First-principles data

Calculations on lone Nb in HfO2, 5 nm on 4.4 nm of SiO2 with VASP (HSE06 single points, Freysoldt) yield a binding energy of 0.000 eV, a memory window of 2.33 V and a log10 of the erase time in s of -0.153.